Simulation summary

compound; system; theory; remark; height h of In above the top atoms of the bare surface [Å]; off-center displacement of In [Å]; d_min(In–Si) [Å]; d_min(In–Ti) [Å]; Bader charge of the indium atom [e]; greatest distance moved by a host atom [Å]
In in place of one Ti atom 4.7 Å below the Si-terminated C54-TiSi2(111) surface; axes a < b < c; rev-vdW-DF2; the clean surface is partly reconstructed; -4.77; 0.09; 2.67; 3.11; 0.28; 0.28